Simulation summary

cubic N28 O4 Zr23 (No. 215), spin polarisation off; DFT (r2SCAN); average volume per atom 13.9 Å³/atom
trigonal Eu1 S35 W18 (No. 156); r2SCAN+rVV10; average volume per atom 18.4 Å³/atom
cubic Hf1 O8 Th3 (No. 221); hybrid DFT (HSE06); calculated lowest direct bandgap 5.11 eV
rhombohedral Cu1 F6 In1 (No. 148); HSE06+D3; average volume per atom 12.5 Å³/atom
orthorhombic Ni1 Rh3(0 1 0) slab (No. 59); learned potential, on a structure that it relaxed and DFT didn't; nitrogen adsorption energy predicted by a machine-learning interatomic potential on a structure optimised by the potential rather than by DFT -0.27 eV; oxygen adsorption energy predicted by a machine-learning interatomic potential on a structure optimised by the potential rather than by DFT 0.49 eV; nitrogen adsorption energy minus oxygen adsorption energy from a machine-learning force field (MLFF), on an MLFF-optimised structure not optimised by DFT -0.76 eV
hexagonal B1 Ni6 Si2(10-10) slab (No. 189), spin polarisation off; DFT (r2SCAN); surface energy 2.34 J m-2
orthorhombic Al2 Ir4 Sb3 Ta3 (No. 42); r2SCAN+rVV10; shear modulus 76 GPa; Young's modulus 200 GPa
orthorhombic ZnGeN₂; a search for surface states (r2SCAN) (remark: may differ on a face or cut of like energy); calculated total extent of surface states into the band gap 0.23 eV; calculated in-gap extent of occupied surface states above the bulk VBM 0.15 eV; calculated extent of unoccupied surface states into the band gap 0.08 eV
monoclinic Ca1 Cu2 Ge2 Na2 Se6 (No. 5); r2SCAN+rVV10; density 4.41 g/cm3; E_compound − E_competing phases 47 meV atom⁻¹; cohesive energy Ec 3.69 eV per atom
orthorhombic Al1 Ca1 Cs1 Te3 (No. 63); r2SCAN+rVV10; shear modulus 9 GPa; Young's modulus 22 GPa
monoclinic Be2 Cd1 Mg2 Te5 (No. 4); r2SCAN+rVV10; formation energy per atom -0.67 eV per atom
Cu6Hg3As4S12 (R3); hybrid DFT (HSE06); calculated lowest direct bandgap 1.53 eV; calculated band gap in the presence of spin-orbit coupling 1.53 eV; density 5.32 g/cm3; E_compound − E_competing phases 16 meV atom⁻¹; vs measured: density = 5.5 g/cm³ (aktashite)
ZrTe3O8 (Ia-3); HSEsol; formation energy per atom -1.70 eV per atom
LaFe9Si4 (I4/mcm); DFT (r2SCAN); degree of elongation of the equilibrium particle shape 1; flatness of the equilibrium crystal habit 1.04; mean specific surface energy of the Wulff polyhedron 1.94 J m-2; formation energy of a 5 nm nanoparticle -0.087 eV per atom; equilibrium crystal shape (ECS) sphericity Ψ 0.99
TlCuZn14S16 (Cm); r2SCANh; average volume per atom 19.9 Å³/atom
hexagonal Ac5 Si4 (No. 191); DFT (r2SCAN) (remark: the magnetic order is undecided); largest atom-resolved magnetic moment 0.06 Bohr magnetons; magnetization 0.02 T; absolute value of the spin polarization at EF 20 %; E(lowest non-FM order) − E(FM) 1 meV per magnetic atom